DFT results

DFT (r2SCAN) gives tetragonal LiAgIn2Te4 [I-42m] a formation energy of -0.57 eV/atom. HSEsol gives cubic RbCu2P [Fd-3m] a calculated band gap of 2.10 eV. r2SCAN+rVV10 predicts that rhombohedral Hf10B3Te6 [R-3m] has a magnetic moment of 0.00 μB/atom. DFT (r2SCAN) predicts that tetragonal ScCu2Si2 [I4/mmm] has a density of 5.23 g/cm³, an energy above competing phases of -35 meV/atom, a cohesive energy of 4.76 eV/atom and a states at Fermi level of 0.20 per eV per atom. r2SCAN+D4 predicts that V2Pt3 [C2/m] has a density of 15.76 g/cm³, an energy above competing phases of 45 meV/atom and a states at Fermi level of 0.79 per eV per atom. DFT (PBE) predicts that tetragonal TiGeSb [P4/nmm] has a bulk modulus of 99 GPa. DFT (r2SCAN) predicts that triclinic Ba2TaO3(BO3) [P-1] has a formation energy of -3.13 eV/atom. DFT (r2SCAN) gives FeCo3 [Fm-3m] a shear modulus of 103 GPa and a Young's modulus of 264 GPa.